- uncovered (111) face of palladium, surface Pd atom (bonded to H and 9 Pd, and to Si of the adsorbate; 0.1 Å above the adsorbate-free surface's top heavy atom) beside reacted SiH4 (split into SiH (on Pd) and 3 × H (on Pd)), at a coverage of 0.95/nm²: r²SCAN on r²SCAN+rVV10 geometries (remark: other products may be lower) ground-state Bader charge of Pd -0.33 e, Bader charge on core-ionised Pd, counting the hole's positive charge -0.05 e
- TaTiN2 in I4_1/amd, Pd substitutional on Ti, atomically ordered alloy: r2SCAN QTAIM atomic charge q(Pd) 0.14 e, magnetic moment on the Pd atom 0 μ_B, V_rel 6.6 Å3, closest Pd-N contact 2.02 angstrom